Computed values

C_i near the interface of nitrided SiO2 with polar-face 4H-SiC, 0.6 Å into the amorphous SiO2 from interface 2, the C face, (000-1), of 4H-SiC against nitrided SiO2, bonded to 1 C + 3 Si at charge +2, bonded to 1 C + 2 Si at charge -4 by HISS (remark: one site in one model; a metastable level in HSE06; includes a wider rearrangement of the stack; its depth differs with its charge; the same calculation in HSE06 missed its lab check) -> Fermi level above the 4H-SiC VBM at which charge states +1 and 0 have equal formation energy 0.48 eV